When a (001) slab of palladium sulfide (PdS2) (Pbca) is calculated with r2SCAN+rVV10, the ionisation energy is 5.24 eV. We ran r2SCAN on a (100) slab of hafnium tantalum oxide (Hf2Ta2O9) (Ima2) and found that its ionisation energy is 9.50 eV. When a (111) slab of strontium aluminum nitride (Sr3AlN3) (C2/m) is calculated with r2SCAN+rVV10, the ionisation energy is 2.47 eV. When a (001) slab of copper magnesium oxide (Cu14MgO16) (P-1) is calculated with r2SCAN+U+rVV10, the ionisation energy is 6.74 eV. We ran r2SCAN+rVV10 on a (101) slab of cadmium indium fluoride (CdInF3) (Pnma) and found that its ionisation energy is 5.75 eV. When La2Bi4Al3Ir3O18(01-12) (P-3) is calculated with r2SCAN, the ionisation energy is 4.16 eV. We ran r2SCAN+D4 on Hg(NO3)2(0001) (P-3) and found that its ionisation energy is 7.36 eV. We ran r2SCAN on SrSi4O9(010) (Pbcm) and found that its ionisation energy is 5.71 eV. When a (110) slab of sodium lutetium bismuth telluride (Na2LuBiTe4) (Imma) is calculated with r2SCAN+rVV10, the ionisation energy is 5.05 eV. When a (100) slab of mercury zinc telluride (HgZn2Te3) (Imm2) is calculated with r2SCAN+rVV10, the ionisation energy is 5.28 eV. When the (100) surface of Y3AsS3 (I4132) is calculated with r2SCAN, the ionisation energy is 4.85 eV. We ran r2SCAN on the (010) surface of K3Sr2Ca2Bi3F20 (Cmmm) and found that its ionisation energy is 7.10 eV.